Computed values

Within DFT-r2SCAN, Ba7Ir6O19 (C2/m) is found to have an elastic constant (C46) of 1.8 GPa.
Within DFT-r2SCAN, MgNiRuIn (F-43m) is found to have a states at the Fermi level per eV per atom of its element (Ni 3d) of 0.46, a states at the Fermi level per eV per atom of its element (Ru 4d) of 0.92, a states at the Fermi level per eV per atom of its element (In 5s) of 0.037 and a states at the Fermi level per eV per atom of its element (In 5p) of 0.17.
C8H8OS2 (P-1) was studied in r²SCAN+rVV10, where its nearest neighbours (C–H) equals 1.09 Å, its nearest neighbours (C–O) equals 1.26 Å, its nearest neighbours (C–C) equals 1.36 Å and its nearest neighbours (C–S) equals 1.71 Å.
LiBaGaF6 (P312) was studied in DFT-r2SCAN, where its distance to the next valence band equals 0.00 eV.
indium(I) tetrafluoroborate (Pmn2_1) was studied in DFT-r2SCAN, where its calculated least direct gap equals 4.72 eV.
K4CaU3S12 (Im-3m) was studied in DFT-HSE06, where its calculated band gap equals 1.26 eV.
Within r²SCAN+U, Cr2(PO4)I (P2_1/c) is found to have an elastic constant (C11) of 173 GPa, an elastic constant (C12) of 56.5 GPa, an elastic constant (C13) of 50.5 GPa, an elastic constant (C22) of 134 GPa, an elastic constant (C23) of 42.0 GPa and an elastic constant (C33) of 229 GPa.
V7Ir (I4/mmm) was studied in DFT-r2SCAN, where its electrons per atom (filled shells, V 3d) equals 4.0, its band centre from the Fermi level (filled shells, V 3d) equals -1.47 eV, its electrons per atom (filled shells, Ir 5d) equals 7.8 and its band centre from the Fermi level (filled shells, Ir 5d) equals -4.02 eV.